{"formula": "orthorhombic Hf2ZrN4", "sg": "Cmcm", "xc": "r2SCAN", "r2SCAN electron-phonon coupling constant λ at a doping of 0.1 electrons per atom": 0.43, "logarithmic average phonon frequency ω_log at a doping of 0.1 electrons per atom in r2SCAN [meV]": 29.6, "superconducting critical temperature T_c at an electron doping of 0.1 per atom (anisotropic theory, r2SCAN) [K]": 1.8, "T_c at 0.1 e/atom electron doping (r2SCAN) [K]": 1.8}
{"formula": "6H-carborundum", "xc": "r2SCAN", "r2SCAN electron-phonon coupling constant λ at a doping of 0.1 electrons per atom": 0.31, "logarithmic average phonon frequency ω_log at a doping of 0.1 electrons per atom in r2SCAN [meV]": 53.3, "superconducting critical temperature T_c at an electron doping of 0.1 per atom (anisotropic theory, r2SCAN) [K]": 0.3, "T_c at 0.1 e/atom electron doping (r2SCAN) [K]": 0.3, "observed": "SiC (phase not stated): superconducting temperature = 1.4 K (heavily boron-doped)"}
{"formula": "trigonal Li2SrSiTe4", "sg": "P3_121", "xc": "r2SCAN", "r2SCAN electron-phonon coupling constant λ at a doping of 0.1 electrons per atom": 2.39, "logarithmic average phonon frequency ω_log at a doping of 0.1 electrons per atom in r2SCAN [meV]": 4.0, "superconducting critical temperature T_c at an electron doping of 0.1 per atom (anisotropic theory, r2SCAN) [K]": 9.3, "T_c at 0.1 e/atom electron doping (r2SCAN) [K]": 9.3}
{"formula": "wurtzite CdSe", "sg": "P63mc", "xc": "r2SCAN", "r2SCAN electron-phonon coupling constant λ at a doping of 0.1 electrons per atom": 0.74, "logarithmic average phonon frequency ω_log at a doping of 0.1 electrons per atom in r2SCAN [meV]": 5.1, "superconducting critical temperature T_c at an electron doping of 0.1 per atom (anisotropic theory, r2SCAN) [K]": 2.0, "T_c at 0.1 e/atom electron doping (r2SCAN) [K]": 2.0}
{"formula": "pyrite-type stannic oxide", "sg": "Pa-3", "xc": "r2SCAN", "r2SCAN electron-phonon coupling constant λ at a doping of 0.1 electrons per atom": 0.43, "logarithmic average phonon frequency ω_log at a doping of 0.1 electrons per atom in r2SCAN [meV]": 38.5, "superconducting critical temperature T_c at an electron doping of 0.1 per atom (anisotropic theory, r2SCAN) [K]": 2.1, "T_c at 0.1 e/atom electron doping (r2SCAN) [K]": 2.3}